DFT results

Compound; Symmetry; Method; Result
Al₄P₃N; R3m, #160; GGA-PBEsol; "S-wave velocity of the polycrystalline material 4.194 km/s; Debye temperature Θ_D from the average sound velocity 534.7 K"
La₃Y₃Zn₃AlGa₂; Imm2, #44; MACE-MPA-0 (machine-learned potential); "S-wave velocity of the polycrystalline material 2.167 km/s; Debye temperature Θ_D from the average sound velocity 246.0 K"
ScIn₂AuO₆; P-1, #2; MACE-MPA-0 (machine-learned potential); ΔE_f -1.78 eV atom⁻¹
InNbO₄; C2/m, #12; GGA-PBEsol; calculated E_g 3.71 eV